r²SCAN predicts that substitutionally Te-doped InAlP₂ (P-4m2, 6.25% of P sites, 1.4×10²¹ cm⁻³) (ordered alloy, periodic array of neutral dopants, at the undoped r2SCAN lattice, site symmetry mm2) (remark: not checked against measurements) has a mean nearest-neighbor distance of Te of 2.767 Å, a shortest nearest-neighbor distance of Te of 2.686 Å, a longest nearest-neighbor distance of Te of 2.848 Å, a displacement of Te from the lattice site of 0.04 Å and a mean nearest-neighbor distance of the replaced atom in the undoped host of 2.463 Å.

r2SCAN+rVV10 gives a 4-atom Al cluster on β-Si3N4(10-10) with 4.5 NH2 and 4.5 NH per nm² (lowest flat-lying form) (remark: may include a change of the surface itself) a shortest Al-Al distance within the cluster of 2.51 Å, a shortest distance to a surface N atom of 2.02 Å, a net Bader charge on the cluster of 0.36 e, a net Hirshfeld spin moment on the cluster of 0.0 μB and an adhesion energy against the free cluster frozen in this shape (positive if bound) of 3.41 eV.

r2SCAN+rVV10 predicts that the etch step (*O)3SiF + HF(g) + HF(g) → (*O)2SiF2 + *OH + HF(g) (HF breaking the Si-O back bond, with a second HF as the proton's relay) on a-SiO₂ with a surface fluorine concentration of 4.1 at./nm² (reacting Si: initial d(Si-F) = 1.56 Å, d(Si-O) = 1.61, 1.62, 1.64 Å, 1.64 Å bond broken, 1.45 nm² supercell) (remark: one patch of a glass that a learned potential made; one site of one small amorphous model; the surface is metastable, as it has a lower form) has a zero-point correction to the activation barrier (from the adsorbed state) of -0.10 eV, a zero-point correction to the transition-state energy (relative to the separated reactants) of 0.06 eV, a zero-point correction to the co-adsorption energy of both molecules before reaction of 0.16 eV and a zero-point correction to the reaction energy (from the separated reactants to the separated products) of 0.08 eV.

rev-vdW-DF2 predicts that the band of the Si-H stretch of SiH bonded to three Si (2 modes per cell) at the reacting site before the step Br* + H* → HBr(g) (at two bonded surface atoms (Ge-Br and Ge-H)) on otherwise hydrogen-covered silicon (110) face (cell covering 1.3 square nanometres) (remark: not checked against measurements) has an infrared intensity (per cell, field normal to the surface) of 9.6 km/mol.

rev-vdW-DF2 predicts that AlCl adlayer on Al-terminated NiAl(100) (1.0 nm² of surface per periodic cell) has a work function (8.0 per nm²) of 5.31 eV, a mean Bader charge per adsorbate (8.0 per nm²) of -0.11 e, a work function (9.0 per nm²) of 5.02 eV, a mean Bader charge per adsorbate (9.0 per nm²) of -0.15 e, a work function (10.0 per nm²) of 4.63 eV and a mean Bader charge per adsorbate (10.0 per nm²) of -0.12 e.

r2SCAN on HSE06 geometries predicts that a F dopant on an O site paired with a F dopant on an O site in θ-alumina (space group C2/m) (charge +1, spin 1/2, on the O site with 3 Al at a mean 1.83 Å and the O site with 3 Al at a mean 1.79 Å, about C1 symmetry, nucleus: O with 3 Al at 1.76 to 1.88 Å, 3.07 Å from the atom with the most spin) (remark: this charge is never the stable one) has a quadrupole coupling eQVzz/h of ¹⁷O of 2.96 MHz and a net spin on the atom (in its Voronoi cell) of 0.047 electrons.

PBEsol on r2SCAN geometries gives one impact of a neutral 25 eV Ne atom on monolayer of MoS2 (incident along the normal, aimed at a point 0.1 Å from the highest Mo atom, on a line that passes 1.77 Å from S at the top and 1.80 Å from S at the top, slab at 0 K, at the moment of the greatest force on the projectile) (remark: not checked against measurements; one trajectory, not a mean) a potential energy (relative to the slab at rest and the projectile far away) of 18.07 eV.

transition-state theory with Eckart tunneling on r2SCAN-D4//ωB97X-D3(BJ) gives the gas-phase abstraction Cu(acac)2 + Cl → Cu(CH₃C(O)CHC(CH₂)O)(acac) + HCl (acac: acetylacetonate) (remark: not checked against measurements) a log10 of the rate constant in cm³ molecule⁻¹ s⁻¹ (100 °C, high-pressure limit) of -9.4, a log10 of the rate constant in cm³ molecule⁻¹ s⁻¹ (200 °C, high-pressure limit) of -9.4, a log10 of the rate constant in cm³ molecule⁻¹ s⁻¹ (300 °C, high-pressure limit) of -9.3 and a log10 of the rate constant in cm³ molecule⁻¹ s⁻¹ (400 °C, high-pressure limit) of -9.3.

HISS gives Ta on Hf's site next to interstitial H in monoclinic HfO2 (space group P21/c) (net spin 1 μB at charge +1 and 0 μB at charge 0, in a metastable form at charge +1) (remark: one charge is never the lowest (negative U); a lower electronic state was found; one vibration describes it poorly; such barriers missed their lab check, and real ones can be far lower) a classical capture barrier from the configuration-coordinate curves (electron capture at charge +1) of 0.22 eV and a Marcus capture barrier (electron capture at charge +1) of 0.00 eV.

B2GP-PLYP-D3(BJ)//ωB97X-D3(BJ) gives the gas-phase dissociative electron attachment e⁻ + BH(tBu)2 → BH(tBu)⁻ + tBu (remark: not checked against measurements; a ground state's spin is unsure) a thermochemical threshold energy at 0 K of 3.78 eV.

HSE06-D3(BJ)//r2SCAN+rVV10 with a ωB97M-V cluster correction predicts that the etch step (*GeH)(*Si)2Si(OH) + HCl(g) → (*GeH)(*Si)2SiCl + H2O(g) (HCl replacing OH) on Si₀.₅Ge₀.₅(100) surface with OH on the Si atom and H on the Ge atom of every dimer, on alternating sides of the dimer row (silicon atom with starting bonds of 1.66 Å to oxygen, 2.35 and 2.36 Å to silicon and 2.47 Å to germanium, losing the 1.66 Å bond, 1.22 nm² simulation cell) (remark: r2SCAN+rVV10 missed its lab check on barriers; one random arrangement of the alloy) has an activation barrier (from the adsorbed state) of 0.79 eV, a transition-state energy (relative to the separated reactants) of 0.38 eV and a reverse barrier (from the adsorbed products) of 1.02 eV.

optB86b-vdW gives a bilayer of HfSSe (S-Hf-Se from the bottom) sliding from AbC AcB to AbC BaC stacking (stacking listed bottom to top, anions in uppercase) (remark: not checked against measurements; sensitive to the choice of valence shells) an interlayer binding energy (in AbC BaC stacking) of 20.95 meV/Å², a sliding barrier (out of AbC BaC stacking) of 14.18 meV per unit cell, a sliding barrier per area (out of AbC BaC stacking) of 1.216 meV/Å², a sliding barrier (out of AbC AcB stacking) of 10.24 meV per unit cell and a peak interlayer shear stress (out of AbC BaC stacking) of 271 MPa.

PBEsol on r2SCAN geometries predicts that V substituting for Ni in amorphous Ni₅₀Ta₅₀ (averaged over the different sites) (remark: the same calculation in r2SCAN missed its lab check; a learned potential made the glass; only 1 site gave a value; sites were chosen for an easy hop of the host's atom) has an activation energy of the vacancy hop relative to Ni's own (barrier difference less binding) of -0.01 eV.

GGA-PBEsol gives a single Cu adatom on two layers of pseudomorphic Ag on Pt(111) (remark: not checked against measurements; the added element's arrangement is assumed) a hopping diffusion barrier in the easiest direction of 0.064 eV.

HSE06 on r2SCAN geometries predicts that an In atom (bonded to 5 O; 3.70 Å from the defect) at an O vacancy holding one H (charge +1; as H on metal; the missing O was bonded to 2 In and 2 Zn; nearest metals Zn at 1.9 Å, In at 2.0 Å, Zn at 2.3 Å, In at 2.4 Å and Ga at 3.4 Å) in amorphous InGaZnO₄ cooled from the melt at 3 K/ps (remark: such values missed their lab check, which had only other elements; a learned potential made the glass) has a quadrupole coupling C_Q of ¹¹⁵In of -269 MHz.

LAK on r2SCAN geometries gives a Ga atom (bonded to 4 O; 3.91 Å from the defect) at an O vacancy (charge 0; the missing O was bonded to 2 In and 2 Zn; nearest metals In at 1.8 Å, In at 1.9 Å, Zn at 2.0 Å, Zn at 2.6 Å and Ga at 3.7 Å) in amorphous In-Ga-Zn-O (In:Ga:Zn = 5:1:6) (remark: such values missed their lab check; a learned potential made the glass) a quadrupole coupling C_Q of ⁷¹Ga of -8.9 MHz.

DD-PBE0 on HSE06 geometries predicts that a Hf dopant on a Ga site paired with a Zn dopant on a Ga site in monoclinic gallium oxide (charge +1, spin 1/2, on the Ga site with 4 O at a mean 1.84 Å and the Ga site with 6 O at a mean 2.00 Å, about C1 symmetry, nucleus: Ga with 4 O at 1.82 to 1.87 Å, 3.19 Å from the atom with the most spin) has a net spin on the atom (in its Voronoi cell) of -0.003 electrons.

HSE06 on r2SCAN geometries gives an O atom (bonded to 2 Ga and 1 Zn; to 1 Ga and 2 Zn without the defect; 3.74 Å from the defect) at interstitial H (charge -1; as a hydroxyl; nearest metals Zn at 2.4 Å, Ga at 2.5 Å, Ga at 2.6 Å, Zn at 2.7 Å and Ga at 3.0 Å) in amorphous gallium-zinc oxide (1:1 Ga:Zn) (remark: such values missed their lab check; a learned potential made the glass; metals trap two of the electrons; includes a lasting rearrangement of the glass) a quadrupole coupling C_Q of ¹⁷O of 3.38 MHz.

DD-RSH-CAM predicts that an Ir dopant on a Zn site in ordered ZnSe₀.₂₅S₀.₇₅ (space group P4̄3m) (alloy with an ordered atomic arrangement) has a distance from the Ir atom to its nearest neighbour, S (charge -1) of 2.31 Å, a displacement of the Ir atom from the lattice site (charge -1) of 0.42 Å, a distance from the Ir atom to its nearest neighbour, S (charge -2) of 2.32 Å and a displacement of the Ir atom from the lattice site (charge -2) of 0.74 Å.

binary-encounter-Bethe (BEB) theory on G0W0 levels//ωB97X-D3(BJ) gives gaseous GaMeF2 (name: difluoro(methyl)gallium) (remark: not checked against measurements) a total electron-impact ionization cross section at 200 eV of 7.21 Å², a total electron-impact ionization cross section at 500 eV of 4.78 Å² and a total electron-impact ionization cross section at 1000 eV of 3.08 Å².

PBEsol on r2SCAN geometries predicts that W migration by the vacancy mechanism in Ru2Al3 (space group I4/mmm) (on Ru's site, paired with a vacancy of Ru, rich limits set by the pure elements or spontaneous vacancies, ignoring other compounds) (remark: the same calculation in r2SCAN missed its lab check; an upper bound; diffusion in real samples may be far faster) has an activation energy of diffusion with equilibrium vacancies (Ru-rich) of 5.48 eV and an activation energy of diffusion with equilibrium vacancies (Al-rich) of 3.81 eV.

ωB97M-V//r2SCAN+rVV10 gives the reaction CdCl* + F* + SiCl4(g) → CdCl2* + SiFCl3(g) at a top Cd atom (originally bonded to 7 F) on CdF₂ (111) surface (simulation cell with a 1.50 nm² cross-section parallel to the surface) (remark: not checked against measurements) a reaction energy of the ligand's uptake of -1.24 eV.

r2SCAN on r2SCAN+rVV10 geometries predicts that the reaction Si-N + HCl → Si-Cl + H-N of one molecule with one Si-N bond in amorphous phase of Si₂N₂O (single bond of length 1.72 Å chosen for a low saddle-point energy, nearest neighbours 1 O and 3 N for the attacked Si and 3 Si for the leaving N, angles to the bond at the latter 87° and 122°) (remark: not checked against measurements; a learned potential made the glass) has an energy of the molecule beside the bond before it reacts (relative to the free gas and the empty glass) of 0.64 eV.

r²SCAN gives a Mg dopant on a Si site paired with the C self-interstitial in 4H-silicon carbide (cubic-like Si lattice site (k), N↑ − N↓ = 1 at charge +1 and 0 at charge 0 (moments in μB), local-minimum but not lowest-energy structure at charge 0) (remark: it has rearranged away from the named sites; this method missed its lab check) a transition level above valence band (+1/0) of 0.78 eV and a transition level below conduction band (+1/0) of 1.82 eV.

harmonic transition-state theory on r2SCAN+rVV10//rev-vdW-DF2 predicts that decomposition of adsorbed Ru(C₂H₄)Cl₃ to adsorbed RuCl₃ and adsorbed C₂H₄ on Al/Ru-terminated RuAl(110) (remark: the same calculation in rev-vdW-DF2 missed its lab check on barriers; the slab's lower magnetic state isn't used) has a log10 of the forward rate constant in s⁻¹ (200 °C) of 12.0, a log10 of the forward rate constant in s⁻¹ (300 °C) of 12.2, a log10 of the forward rate constant in s⁻¹ (400 °C) of 12.3 and a log10 of the backward rate constant in s⁻¹ (300 °C, per site at unit coverages) of 12.5.

ωB97M-V/C-PCM//B3LYP-D4 gives the aqueous cleavage of the Si-O bond of SiF2-O in the ring SiF2O(SiH2O) (a cluster model of strained SiO2) by water (helped by H3PO4) (3 further explicit waters, etchant at 1 mol/L, associative path) (remark: this method missed its lab check; rough, as its top isn't a saddle) a Gibbs energy barrier at 25 °C (largest rise from the reactants or any minimum reached first) of 29.3 kJ/mol and a log10 of the Eyring rate per bond in s⁻¹ (25 °C, 1 mol/L of etchant) of 7.7.

r2SCAN molecular dynamics predicts that one impact of a neutral 50 eV Ar atom on bare Mo(110) slab (at normal incidence, aiming point 0.1 Å from the highest Mo atom, line of incidence 0.10 Å from surface Mo and 1.47 Å from Mo at a depth of 2.1 Å, substrate at 0 K, depths relative to the highest substrate atom, positive into the substrate) (remark: one trajectory, not a mean) has a kinetic energy of the projectile (at 28.3 fs) of 9.27 eV, a kinetic energy of the projectile (at 38.2 fs) of 11.29 eV, a kinetic energy of the projectile (at 46.9 fs) of 11.58 eV, a kinetic energy of the projectile (at 55.6 fs) of 11.63 eV and a kinetic energy of the projectile (at 64.3 fs) of 11.62 eV.

B2GP-PLYP-D3(BJ)//ωB97X-D3(BJ) predicts that gaseous MnCp(C2H4)(CO)2 (name: dicarbonyl(cyclopentadienyl)(ethylene)manganese) (remark: not checked against measurements; the double hybrid and the other functionals disagree) has an adiabatic ionization energy of 7.85 eV.

PBEsol ΔSCF on r2SCAN geometries gives a F dopant on an O site paired with a Hf dopant on a La site in hexagonal lanthanum oxide (charge +2, on the O site with 6 La at 2.73 Å, atom: O with 1 Hf at 2.20 Å, 4 La at 2.60 to 2.80 Å and 2 O at 2.72 to 2.80 Å, 2.2 Å from the defect) (remark: such values missed their lab check) a core-level O 1s binding-energy shift (relative to the same site in the perfect crystal) of 0.41 eV and a core-level O 1s binding-energy shift (relative to the mean over O's sites in the perfect crystal) of 0.15 eV.

LAK on r2SCAN geometries predicts that an O atom (bonded to 4 Zn; 3.21 Å from the defect) at an O vacancy (charge 0; the missing O was bonded to 5 Zn; nearest metals Zn at 1.9 Å, Zn at 2.0 Å, Zn at 2.1 Å, Zn at 2.4 Å and Zn at 2.6 Å) in amorphous gallium-zinc oxide (1:5 Ga:Zn) (remark: such values missed their lab check; a learned potential made the glass) has a quadrupole coupling C_Q of ¹⁷O of 2.91 MHz.

PBEsol on rescaled r2SCAN geometries predicts that a free-standing 2.85 nm thick (001) film of TaP (space group I41md) (20 atomic layers, unlike faces with the top one Ta-terminated) (remark: functionals differ widely on its moments) has a density of states at the Fermi level of 0.295 states/(eV atom).

r2SCAN-D4/SMD//B3LYP-D4 with no outer waters predicts that the [TeOF₅(OH)]²⁻ + 2 H⁺ + 2 e⁻ ⇌ [TeF₅(OH)]²⁻ + H₂O couple in water (remark: the same calculation in ωB97M-V/SMD missed its lab check; the method's mean absolute error on like measurements is 0.26 V) has a standard reduction potential vs SHE of 1.14 V.